Calculated properties

[PBEsol ΔSCF on r2SCAN+rVV10 geometries] pristine Rh(111), surface Rh atom (bonded to 9 Rh, and to W of the adsorbate; 0.1 Å above the adsorbate-free surface's top heavy atom) beside the adsorbed product of the step WCl5 → WCl4* + Cl*, surface coverage 1.01 nm⁻² (remark: its lab check passed, but had no case like this; the product may have lower forms): Rh 3d5/2 core-level binding energy relative to EF (calibrated against one experimental peak) = 307.50 eV, XPS chemical shift of Rh 3d5/2 from the substrate component = 0.28 eV